Computed values

r2SCAN gives Al1 B1 Mn3 in Pm3̄m a net magnetic moment of 1.87 μB/atom.
r2SCAN gives spinel CuZr₂S₄ a shear modulus of 34 GPa and a Young's modulus of 91 GPa.